formula; space group; functional; result; lab value
V6BiP; F4132; DFT (r2SCAN); "density 8.15 g/cm^3; decomposition energy (negative if stable) 92 meV per atom; cohesive energy of the solid 4.51 eV atom⁻¹; DOS at the Fermi level 0.39 per eV per atom"; -
Mn2 Rh2 S5; P63/mmc; r2SCAN+rVV10; "density 5.27 g/cm^3; decomposition energy (negative if stable) 187 meV per atom; cohesive energy of the solid 4.44 eV atom⁻¹; DOS at the Fermi level 0.57 per eV per atom"; -
Nb1 O4 Si1; P1; r2SCAN+rVV10; "density 3.80 g/cm^3; decomposition energy (negative if stable) 48 meV per atom; cohesive energy of the solid 6.73 eV atom⁻¹; DOS at the Fermi level 0.05 per eV per atom"; -
In2 S3; P-31m; r2SCAN+rVV10; "density 4.33 g/cm^3; cohesive energy of the solid 3.62 eV atom⁻¹"; In2 S3 (I41/amd): density 4.63 g/cm³, cohesive energy 3.45 eV per atom (heats of formation)
Au2 Co1 Fe1; P4mm; DFT (r2SCAN); "density 14.57 g/cm^3; decomposition energy (negative if stable) 21 meV per atom; cohesive energy of the solid 4.15 eV atom⁻¹; DOS at the Fermi level 0.31 per eV per atom"; -
Bi1 F1 Sn2; P-1; r2SCAN+rVV10; "density 6.78 g/cm^3; decomposition energy (negative if stable) 36 meV per atom; cohesive energy of the solid 3.47 eV atom⁻¹; DOS at the Fermi level 0.04 per eV per atom"; -
Ni2 O5 Zr1; P21/c; r2SCAN+U; "density 5.73 g/cm^3; decomposition energy (negative if stable) 141 meV per atom; DOS at the Fermi level 0.08 per eV per atom"; -
Ge1 N1; P-1; DFT (r2SCAN); "density 5.26 g/cm^3; decomposition energy (negative if stable) 67 meV per atom; cohesive energy of the solid 4.41 eV atom⁻¹; DOS at the Fermi level 0.04 per eV per atom"; -
Ag1 Bi2 Rb1 Sn1; I4mm; DFT (r2SCAN); "density 7.49 g/cm^3; decomposition energy (negative if stable) 26 meV per atom; cohesive energy of the solid 2.48 eV atom⁻¹; DOS at the Fermi level 0.29 per eV per atom"; -
Co5 Fe1 In2 N2; I4/mmm; DFT (r2SCAN); "density 8.92 g/cm^3; decomposition energy (negative if stable) 75 meV per atom; cohesive energy of the solid 4.28 eV atom⁻¹; DOS at the Fermi level 0.21 per eV per atom"; -
Ga2 N3 Ti5; R-3m; DFT (r2SCAN); "density 5.72 g/cm^3; decomposition energy (negative if stable) 13 meV per atom; cohesive energy of the solid 5.79 eV atom⁻¹; DOS at the Fermi level 0.56 per eV per atom"; -
Nb1 Tc2; I4/mmm; DFT (r2SCAN); "density 10.30 g/cm^3; decomposition energy (negative if stable) 158 meV per atom; cohesive energy of the solid 6.43 eV atom⁻¹; DOS at the Fermi level 0.82 per eV per atom"; -